With r²SCAN, we obtain for Y3RhPt2In2Sn (Amm2) a field gradient Vzz (Sn) of -2.87 ×10²¹ V/m² and a field gradient's asymmetry (Sn) of 0.22.
With r²SCAN, we obtain for KTcF6 (P312) a net magnetic moment of 0.2 μB/atom.
With r2SCAN+U+rVV10, we obtain for CoMn3O8 (R-3m) a mean electron effective mass of 1.30 m_e.
Calculations on Na5Ca2Al(PO4)4 (Cc) with r²SCAN yield a bulk modulus of 58 GPa.
With r2SCAN shifted to the HSE06 gap, we obtain for Sm3Si2O6Cl5 (C2/m) (remark: 4f levels left out) an onset of direct absorption at 1 per μm of 6.30 eV, a computed onset above band gap of 0.23 eV, an onset of direct absorption at 10 per μm of 6.65 eV, a direct absorption at 589 nm of 0.00 per μm and an efficiency of an ideal solar cell 0.5 μm thick by direct absorption of 0.0 %.
Calculations on Fe3IrSi4 (R3) with r²SCAN yield an electrons per atom (filled shells, Fe 3d) of 7.1, a band centre from the Fermi level (filled shells, Fe 3d) of -2.21 eV, an electrons per atom (filled shells, Ir 5d) of 8.1, a band centre from the Fermi level (filled shells, Ir 5d) of -4.44 eV, an electrons per atom (filled shells, Si 3p) of 2.8 and a band centre from the Fermi level (filled shells, Si 3p) of -5.23 eV.
Calculations on Ti4ZnSiN2 (P-6m2) with r²SCAN yield an interband ε2 (0.5 eV) of 64, an interband ε2 (0.75 eV) of 60, an interband ε2 (1 eV) of 45, an interband ε2 (1.25 eV) of 31, an interband ε2 (1.5 eV) of 25 and an interband ε2 (2 eV) of 17.
Calculations on GdMoB4 (Pbam) with r²SCAN yield an energy above hull of 0.0 meV/atom, a cohesive energy of 6.37 eV/atom and a density of 7.65 g/cm³.
With r²SCAN, we obtain for CoNi9Zn2 (P4/mmm) a permittivity at 633 nm (ε1) of -13 and a permittivity at 633 nm (ε2) of 22.
Calculations on Nb4C2SbS (P-6m2) with r²SCAN yield a computed band gap of 0.0 eV.
With r²SCAN, we obtain for BaPt2ZnIn (I-4m2) a states at the Fermi level of 0.46 per eV per atom.
With r2SCAN+rVV10, we obtain for TeSe2 (P2) an energy above hull of 30 meV/atom, a cohesive energy of 2.62 eV/atom, a density of 5.41 g/cm³ and a formation energy with spin-orbit coupling of 0.016 eV/atom.
Calculations on BiCrS2 (P2_1/m) with r2SCAN+rVV10 yield a quadrupole coupling size (Cr) of 2.45 MHz and a highest NQR line (Cr) of 1.24 MHz.
With HSE, we obtain for K2NaCo(CN)6 (P2_1/c) a computed least direct gap of 6.86 eV and a computed band gap with spin-orbit coupling of 6.85 eV.
With r²SCAN, we obtain for MnSn3S6 (P21/m) an energy above hull of 56 meV/atom, a cohesive energy of 3.64 eV/atom, a density of 4.47 g/cm³ and a formation energy with spin-orbit coupling of -0.555 eV/atom.
With r²SCAN, we obtain for YMnCo (Imma) a formation energy of -0.1 eV/atom.
Calculations on LaIrIn4 (Pmma) with r²SCAN yield a states at the Fermi level of 0.26 per eV per atom.
With r2SCAN+rVV10, we obtain for SnSbF5 (Pbcm) a formation energy of -2.5 eV/atom.
With r²SCAN, we obtain for NaSO2 (P2/c) (remark: elastically unstable) a density of 2.44 g/cm³. Experimentally, it has a density of 2.37 g/cm³.
Calculations on Ce8TiS17 (C2/m) with HSE yield a computed band gap of 0.2 eV.
Calculations on Rh2Al (Pnma) with r²SCAN yield a unscreened plasma energy of free electrons of 3.44 eV, a least unscreened plasma energy over polarisations of 2.56 eV, a lowest plasmon of 19.85 eV, a plasmonic quality −ε1/ε2 at 633 nm of 0.26, a sunlight absorbed by an opaque piece of 34 % and a daylight through a 10 nm film of 15 %.
With r2SCAN+rVV10, we obtain for La4SnAs2 (I-42d) a field gradient Vzz (La) of -7.59 ×10²¹ V/m², a field gradient's asymmetry (La) of 0.96, a quadrupole coupling size (La) of 37.8 MHz, a highest NQR line (La) of 7.31 MHz, a field gradient Vzz (Sn) of 0.55 ×10²¹ V/m² and a field gradient's asymmetry (Sn) of 0.00.
With r²SCAN, we obtain for Y2RhPd (Pmc21) a colour CIELAB (L*) of 76, a colour CIELAB (a*) of 1, a colour CIELAB (b*) of 1 and a colour CIELAB (C*) of 1.
With r²SCAN, we obtain for Pt2AuB (R3m) a computed band gap with spin-orbit coupling of 0.00 eV.
Calculations on Sc4GeTe2S (P2/m) with r²SCAN yield a shear modulus of 51.4 GPa, a Young's modulus of 126 GPa, a Poisson ratio of 0.23, a density of 5.02 g/cm³, a hydrostatic bulk modulus of 77.4 GPa and a universal anisotropy index of 0.46.
With r²SCAN, we obtain for Ta2FeSi2 (C2/m) a log moment slope with log volume of 12.1 and a hydrostatic bulk modulus of 211 GPa.
With r²SCAN, we obtain for Mg2TiPt3 (P4/mmm) a states at the Fermi level per eV per atom of its element (Ti 3d) of 1.01 and a states at the Fermi level per eV per atom of its element (Pt 5d) of 0.20.
With r²SCAN, we obtain for NbW (Fd-3m) a states at Fermi level with spin-orbit coupling of 0.66 per eV per atom and a cohesive energy with spin-orbit coupling of 7.03 eV/atom.
Calculations on Na5CuO4 (P4/nmm) with r²SCAN yield a mean electron effective mass of 0.86 m_e.
Calculations on Zr2RhZn (P4/mmm) with r²SCAN yield a field gradient Vzz (Zr) of -0.47 ×10²¹ V/m², a field gradient's asymmetry (Zr) of 0.00, a quadrupole coupling size (Zr) of 1.98 MHz, a highest NQR line (Zr) of 0.594 MHz, a field gradient Vzz (Rh) of -6.13 ×10²¹ V/m² and a field gradient's asymmetry (Rh) of 0.00.
Calculations on Li3Cr2UTe6 (C2/m) with r2SCAN+rVV10 yield a magnetisation of 0.35 T and a spin polarisation at Fermi level of 100 %.
Calculations on KSr(NH2)3 (P2_1/c) with r2SCAN shifted to the HSE06 gap yield an onset of direct absorption at 1 per μm of 3.65 eV, a computed onset above band gap of 0.10 eV, an onset of direct absorption at 10 per μm of 5.79 eV, a direct absorption at 589 nm of 0.00 per μm and an efficiency of an ideal solar cell 0.5 μm thick by direct absorption of 0.7 %.